DFT results

KLuMg6Se2S6 (space group P-3m1, trigonal), temperature: 300 by Boltzmann equation in PET-MAD, on a structure that the potential relaxed and DFT didn't -> MLIP-BTE ⟨κ_lat⟩ at 300 K 8.41 W m-1 K-1, lattice thermal conductivity along the most conductive direction at 300 K from the Boltzmann transport equation with a machine-learned potential 11.57 W m-1 K-1, min. principal κL (300 K, BTE, MLIP) 2.09 W m-1 K-1, κL,max/κL,min at 300 K (MLIP, BTE) 5.54, κL,avg (300 K, isotopically pure, BTE, MLIP) 8.78 W m-1 K-1, mean frequency-normalised phonon linewidth at 300 K from MLIP-based Boltzmann transport 0.90 %
MgCd5As4 (space group Ibca, orthorhombic) by r2SCAN with spin-orbit coupling -> r2SCAN spin splitting at the valence band maximum 0.000 meV, linear spin-splitting coefficient at the valence band maximum (r2SCAN) 0.00 eV Å, Rashba character of the spin texture around the valence band maximum in r²SCAN 0.00 %, conduction-band-edge spin splitting calculated with r²SCAN 0.000 meV, linear spin-splitting coefficient at the conduction band minimum (r2SCAN) 0.00 eV Å
gold monosulfide (space group Imma, orthorhombic) by DFT-r2SCAN -> heat of formation -0.08 eV atom⁻¹
AlNbO3 (space group C2/m) by r2SCAN, Reuss's bound at 300 K -> r2SCAN Reuss-averaged bulk modulus at 300 K 197.0 GPa